Relaxed structures from a DFT study of interstitial O near the interface of amorphous ZrO2 on amorphous SiO2

They can include metastable forms and reference structures, such as a clean host or a free molecule. Learned potentials proposed many of the starting structures, and made any amorphous part.

A periodic cell (O301Si70Zr80, charge -2), relaxed in HSE06:
451
Lattice="11 11 0 -11 11 0 0 0 24.5741" pbc="T T T"
Zr -2.945 7.366 0.144
O -3.918 14.671 0.07
O 7.064 14.682 0.119
Zr -2.903 18.382 0.096
Si -2.941 13.356 0.183
Si 8.024 13.358 0.211
Zr -7.674 10.769 0.253
Zr 3.283 10.758 0.284
O 0.752 8.675 0.475
O 0.746 19.742 0.466
O 1.241 3.267 0.576
O 1.271 14.274 0.584
Zr -6.656 7.59 0.948
O -3.895 12.195 0.853
O 7.059 12.23 0.916
Zr 4.347 7.597 0.956
O -1.62 13.797 1.045
O -1.662 2.791 1.086
Zr -0.369 4.643 1.179
O 6.264 8.012 1.23
Zr -0.336 15.685 1.154
O -4.743 8.018 1.256
Zr -0.204 10.292 1.292
O -9.362 11.272 1.305
O 1.567 11.28 1.303
O -2.171 16.814 1.315
Zr -0.177 21.362 1.341
O -2.254 5.781 1.395
O -1.961 8.711 1.442
O -1.958 19.717 1.422
Zr -3.673 10.12 1.516
Zr 7.287 10.086 1.516
O -7.538 9.273 1.92
O 3.416 9.265 1.943
O -7.012 11.883 1.9
O 3.945 11.866 1.925
O 9.063 11.142 2.023
O -1.885 11.164 2.042
Zr -8.758 13.122 2.131
Zr 2.232 13.137 2.166
O 0.621 5.892 2.358
O 0.639 16.942 2.366
O 3.433 6.685 2.518
O 4.163 14.331 2.501
O 3.433 17.693 2.52
O -6.849 14.347 2.564
Zr 5.663 12.927 2.724
Zr -5.33 12.957 2.724
O -3.588 13.95 2.811
O -5.114 10.826 2.94
O 0.221 1.488 2.989
O 0.235 9.084 2.991
O 5.853 10.806 2.957
O 7.396 13.96 2.959
Zr -3.145 15.95 2.985
O 0.26 20.105 2.978
Zr -3.157 4.934 3.063
O 0.271 12.65 3.056
Zr -1.704 1.89 3.159
O -1.201 4.148 3.237
Zr -1.671 12.961 3.166
O -1.129 15.166 3.155
Zr 1.689 7.628 3.324
O 7.588 9.181 3.338
Zr 1.684 18.645 3.334
O -3.378 9.221 3.373
O 1.568 3.522 3.466
O -5.099 5.436 3.538
Zr -1.616 8.289 3.52
Zr -7.258 10.462 3.549
O 1.735 14.639 3.493
O -5.062 16.493 3.483
Zr -1.618 19.306 3.484
Zr 3.712 10.463 3.584
Zr 4 5.056 3.749
Zr 3.867 15.987 3.688
O -8.393 12.056 4.001
O 2.57 12.05 4.019
O -2.668 17.66 4.095
O -2.73 6.631 4.154
Zr 0.362 5.01 4.41
O -2.708 11.636 4.447
O 8.237 11.607 4.436
Zr 0.3 16.067 4.434
O -8.216 8.81 4.545
O 2.757 8.773 4.546
O -0.07 7.109 4.557
O -0.052 18.164 4.567
O 2.218 5.988 4.675
O -5.55 12.715 4.675
O 5.365 12.735 4.662
O 2.187 17.02 4.69
Zr 6.723 10.086 4.913
Zr -4.253 10.195 4.908
O -3.218 15.364 4.939
Zr 1.153 2.036 5.068
Zr 1.145 13.097 5.096
O -0.986 2.385 5.232
O -6.256 10.221 5.239
O 4.737 10.166 5.245
O -0.997 13.458 5.257
O -3.444 4.406 5.367
O 6.184 8.174 5.446
O -1.691 8.982 5.449
O -7.146 14.829 5.39
O 3.883 14.93 5.414
O -1.665 20.125 5.372
Zr -4.428 6.291 5.485
O -4.782 8.256 5.477
Zr -4.26 17.196 5.563
O 4.613 6.209 5.665
O -10.676 11.201 5.675
O 0.32 11.252 5.71
O 4.546 17.335 5.656
O 1.264 3.914 5.908
O 1.228 14.983 5.913
O -0.875 5.288 6.089
Zr 4.22 8.325 6.23
Zr 9.27 11.355 6.152
Zr -1.723 11.524 6.202
O -0.937 16.389 6.156
Zr -6.787 8.41 6.252
Zr -1.13 7.292 6.442
Zr -6.553 13.131 6.383
Zr 4.493 13.231 6.399
Zr -1.074 18.434 6.471
Zr -2.069 3.653 6.556
Zr -2.228 14.809 6.603
Zr 2.793 5.168 6.7
O -8.582 12.594 6.721
O 2.477 12.71 6.706
Zr 2.775 16.223 6.708
O 7.382 10.612 6.78
O -3.586 10.689 6.773
O -3.049 6.664 7.061
O -3.868 15.965 7.14
O -2.917 18.179 7.085
O 2.919 9.785 7.213
Zr 0.979 10.091 7.177
Zr -9.951 10.187 7.209
O 8.409 12.824 7.226
O 0.493 8.088 7.3
O -8.039 9.779 7.307
O -2.637 12.942 7.255
O 0.61 19.172 7.327
O 3.087 7.051 7.504
O 4.947 11.572 7.542
O -6.057 11.489 7.579
O 3.188 18.06 7.588
O -5.124 13.743 7.688
O 5.984 13.859 7.684
O 10.015 10.395 7.848
O -1.008 10.467 7.851
O 3.419 3.677 8.027
O -5.845 8.716 8.014
O 5.089 8.706 7.995
O 3.465 14.73 8.049
O 1.249 5.493 8.136
O 1.258 16.546 8.119
O 0.081 2.943 8.198
Zr -4.188 11.936 8.339
Zr 6.824 11.909 8.305
O 0.154 13.933 8.256
O -2.181 4.251 8.48
O -5.337 5.725 8.468
Zr 1.884 2.266 8.671
O 5.413 5.766 8.71
Zr 1.921 13.238 8.667
O -2.067 15.2 8.667
O 1.281 11.261 8.793
Zr 3.949 10.434 8.941
O -9.775 11.31 8.858
Zr -3.312 16.97 8.852
Zr -3.289 5.993 9.027
Zr -6.988 10.437 9.047
Zr 1.712 7.337 9.06
Zr 1.724 18.373 9.056
O -1.302 6.54 9.242
Zr -0.211 4.616 9.299
Zr -5.824 14.85 9.325
Zr 5.18 14.877 9.346
Zr -0.155 15.621 9.345
O -1.283 17.515 9.268
Zr -6.14 7.419 9.482
Zr 4.838 7.467 9.563
O -7.472 12.431 9.648
O -7.829 8.683 9.717
O 3.122 8.73 9.671
O -4.926 10.439 9.701
O 6.024 10.426 9.666
O -2.505 12.036 9.723
O 8.457 11.995 9.73
O 3.54 12.403 9.664
O 0.405 8.834 9.837
Zr -0.747 10.71 9.836
Zr 10.254 10.663 9.843
O 6.906 7.582 9.914
O 0.419 19.847 9.886
O -4.085 7.577 9.956
O 3.246 6.279 10.248
O -4.93 13.147 10.221
O 6.047 13.149 10.197
O -4.033 15.512 10.217
O 3.398 17.134 10.155
O -4.021 4.511 10.282
O 1.405 3.54 10.438
O 1.466 14.552 10.491
O 0.782 6.12 10.639
Zr -2.89 13.879 10.621
O 0.884 17.158 10.631
Zr 8.032 13.772 10.693
O -1.947 9.289 10.771
O 9.053 9.263 10.785
O -1.166 3.705 10.971
Zr -0.704 7.578 11.029
Zr 7.038 9.35 11.042
Zr -0.726 18.54 11.021
Zr -3.949 9.381 11.098
O -0.018 11.971 11.115
O -1.085 14.74 11.063
O -6.97 14.801 11.079
O 4.068 14.771 11.122
O -0.097 0.95 11.152
O -5.917 8.411 11.448
O 5.07 8.426 11.499
O -7.086 10.71 11.473
Zr 2.495 5.113 11.64
O 3.868 10.703 11.564
Zr 4.239 12.737 11.601
Zr -6.739 12.778 11.586
Zr 2.542 16.111 11.622
Zr 0.246 2.64 12.012
O -2.159 6.609 12.075
Zr 0.294 13.638 12.063
O -2.169 17.565 12.055
O 7.235 10.831 12.309
O -3.71 10.86 12.34
Si -6.837 9.393 12.367
Si 4.166 9.399 12.442
O -8.588 13.006 12.527
O -2.962 13.356 12.52
O 2.427 12.992 12.586
O 8.019 13.297 12.576
O 0.325 7.781 12.697
O 0.314 18.662 12.703
O 7.195 8.192 13.145
O -8.129 8.758 13.11
O -5.451 12.698 13.062
O 5.529 12.682 13.08
O 0.929 4.38 13.158
O -3.812 8.216 13.165
O 2.911 8.719 13.217
Si 7.048 12.149 13.203
Si -3.907 12.219 13.179
O 0.928 15.363 13.246
O 3.443 16.928 13.229
O 3.407 5.864 13.268
Si -2.684 7.068 13.502
Si -2.703 18.013 13.476
O -5.853 9.779 13.631
O 5.161 9.768 13.703
O 0.303 1.91 13.889
O 0.319 12.857 13.928
Si -9.157 12.489 13.983
Si 1.863 12.458 14.039
O -9.018 10.918 14.117
O 2.037 10.893 14.2
Si 0.016 7.609 14.255
Si -4.877 8.713 14.333
Si 6.133 8.651 14.326
O -3.384 16.83 14.337
Si -0.003 18.561 14.261
O -3.34 5.902 14.402
O -1.585 7.824 14.427
O -1.607 18.749 14.422
O -1.413 4.188 14.457
Si -8.775 9.39 14.467
Si 0.179 4.598 14.607
Si 4.28 6.033 14.601
O 5.315 7.298 14.592
Si 2.273 9.368 14.567
O -1.411 15.194 14.643
Si 4.283 17.085 14.583
O -5.689 7.363 14.654
O 7.469 11.849 14.734
O -3.488 11.937 14.723
Si 0.19 15.595 14.699
O 5.053 15.668 14.812
O 0.371 6.174 14.877
O -5.989 15.6 14.862
O 0.893 8.703 15.043
O 0.38 17.172 14.973
O 0.854 19.725 14.972
O -8.257 13.199 15.099
O 2.765 13.173 15.151
Si -2.63 4.794 15.347
Si -2.698 15.825 15.408
O 7.045 9.323 15.488
O -3.952 9.427 15.461
O -7.741 9.297 15.7
O 3.28 9.284 15.829
Si 7.609 10.802 15.929
Si -3.27 10.87 15.893
O -3.8 3.837 15.954
O 0.649 3.892 15.985
O 3.501 6.324 16.015
O -3.838 14.821 16.01
O 3.43 17.301 15.966
O 0.694 14.879 16.065
Si -5.457 14.885 16.217
Si 5.588 14.956 16.163
O -1.711 10.898 16.382
O 9.125 10.874 16.516
O -6.123 13.427 16.509
O 4.954 13.497 16.464
O -1.879 5.45 16.615
Si -7.685 13.001 16.591
Si 3.424 13.015 16.608
O -2.121 16.686 16.648
O 0.202 1.465 17.027
O -8.015 11.512 17.091
O 0.372 12.408 17.064
Si -7.647 9.955 17.162
O 6.686 11.243 17.175
O 3.229 11.527 17.168
Si 0.811 2.967 17.29
Si 3.336 9.939 17.295
O -4.017 11.305 17.254
Si 0.929 13.931 17.341
Si 4.292 6.23 17.431
O 5.055 15.858 17.422
Si 4.139 17.205 17.42
O -5.996 15.766 17.485
O 2.407 2.919 17.573
O 5.565 7.222 17.59
Si -0.949 11.633 17.619
O 2.528 13.924 17.606
O -5.813 7.398 17.735
O -6.148 9.948 17.651
Si 9.937 11.673 17.669
O 4.74 9.674 17.994
Si -2.144 5.728 18.171
O -8.522 9.086 18.193
Si -2.052 16.77 18.244
O -3.484 6.549 18.305
O 2.303 9.183 18.282
Si -4.799 10.405 18.316
Si 6.131 10.342 18.373
O -1.805 12.786 18.401
O 9.065 12.821 18.443
O 0.067 3.499 18.637
O 3.254 6.649 18.593
O 3.023 17.443 18.571
O -4.033 9.04 18.739
O 7.064 9.067 18.721
O 0.213 14.42 18.712
O -0.702 17.527 18.692
O -0.921 6.579 18.75
Si -4.609 7.533 18.8
O -0.619 10.547 18.779
O 10.361 10.631 18.832
Si 6.506 7.551 18.861
O -2.227 15.306 18.876
O -3.243 17.596 18.876
O -2.374 4.355 18.98
Si -1.282 14.074 19.241
Si -1.391 3.12 19.257
Si 2.582 7.95 19.307
Si 2.632 18.877 19.26
O -5.039 11.268 19.643
O 5.972 11.264 19.669
O 1.19 7.489 19.89
O 1.229 18.702 19.965
Si -0.357 7.215 20.108
Si -0.293 18.252 20.073
O -5.042 7.108 20.304
O 5.779 7.271 20.27
Si -1.099 10.214 20.293
Si 9.879 10.213 20.325
O -7.3 8.332 20.403
O -1.134 19.603 20.403
O -1.091 8.613 20.473
O 3.504 8.449 20.557
O -2.588 10.758 20.579
O 8.398 10.758 20.66
Si -4.001 11.483 20.849
O -1.38 2.876 20.869
Si 6.984 11.492 20.89
O -1.354 13.854 20.851
O -3.816 13.065 21.01
O 7.167 13.077 21.036
O -0.549 6.154 21.319
Si -6.239 7.515 21.32
O -0.097 10.94 21.342
O -0.472 17.181 21.279
Si 4.643 7.609 21.355
O 10.892 10.901 21.388
Si -2.655 13.837 21.822
Si -2.674 2.845 21.853
O 3.932 6.274 21.924
O 3.979 17.23 21.907
O -3.216 4.313 22.234
O -4.681 10.895 22.175
O 6.269 10.933 22.211
O -3.205 15.307 22.186
O -5.582 8.446 22.487
O 5.369 8.482 22.525
O 1.02 1.886 22.792
O 1.054 7.509 22.761
Si 0.426 11.331 22.816
Si -10.553 11.353 22.83
O 0.993 12.864 22.826
Si -0.264 17.596 22.836
O 1.088 18.541 22.762
Si -0.308 6.577 22.87
O -5.783 15.229 22.901
O 5.207 15.193 22.94
O 2.619 4.111 23
O 2.618 15.079 22.985
Si 3.893 5.145 23.101
O -9.255 10.303 23.128
O 1.712 10.27 23.127
Si 3.883 16.119 23.102
Si -4.861 9.708 23.222
O -2.425 13.053 23.228
Si 6.106 9.734 23.25
O 8.541 13.052 23.26
O -1.522 18.462 23.307
Si -4.308 4.612 23.402
O -1.553 7.445 23.362
Si -4.286 15.617 23.363
Si 1.998 2.8 23.734
Si 1.599 8.673 23.707
Si 1.998 13.777 23.74
Si 1.609 19.707 23.713
O -4.23 6.146 23.806
O -4.187 17.147 23.774
O -0.155 5.355 23.92
O -0.099 16.375 23.879
O -3.486 9.343 23.996
O 7.502 9.369 23.984
O -0.58 11 24.004
O 10.466 11.08 24.049
O -7.817 8.631 24.091
O 3.169 8.617 24.095
O 3.124 12.746 24.279
O -7.875 12.786 24.299
O 3.945 5.929 24.503
O -5.738 10.261 24.474
O 5.245 10.263 24.527
O 3.909 16.924 24.493
